crystal  symmetry  system  theory  remark  result
CaMgPt2Si2  P-3m1  -  DFT-r2SCAN  -  field gradient Vzz (Pt) 22.6 ×10²¹ V/m²; field gradient's asymmetry (Pt) 0.00
HT-TbTiGe  -  -  DFT-PBEsol  -  plasma energy (carriers by spin, majority) 2.4 eV; states at Fermi level (carriers by spin, majority) 0.40 per eV per atom; electron phonon coupling lambda (carriers by spin, majority) 0.53; transport electron phonon coupling (carriers by spin, majority) 0.54; plasma energy (carriers by spin, minority) 1.8 eV; states at Fermi level (carriers by spin, minority) 0.65 per eV per atom
Ti₀.₇Al₀.₃O₁.₈₅/InGaP₂ interface  -  -  DFT-r2SCAN  a learned potential made the glass; this method failed its lab check  insulator density 3.023 g/cm³; insulator's optical permittivity 3.773
AgTeO₃  P2₁/m  Va_Te defect  DFT-HSE06  -  transition level above valence band (0/-1) 0.65 eV; transition level below conduction band (0/-1) 2.04 eV; transition level above valence band (-1/-2) 1.17 eV; transition level below conduction band (-1/-2) 1.52 eV; transition level above valence band (-2/-3) 1.70 eV; transition level below conduction band (-2/-3) 0.99 eV